Calculated properties

- Ti(HN(CH3)2)(NH2)Cp adsorbed on N/Ti-terminated TiN(100): rev-vdW-DF2 closest Ti(ads)–N(surf) contact 2.03 angstrom, minimum Ti-Ti bond length between adsorbate and surface 2.95 angstrom, closest N(ads)–Ti(surf) contact 2.20 angstrom, longest intra-adsorbate Ti-N bond length 2.37 angstrom, C–N bond length in the adsorbate 1.48 angstrom, longest intra-adsorbate Ti-C bond length 2.42 angstrom